## KBCN in Ima2
r2SCAN+rVV10 results
cohesive energy of the solid: 5.06 eV/atom

## Rb2TeI2Cl4 in P-1
r2SCAN+rVV10 results
cohesive energy of the solid: 2.67 eV/atom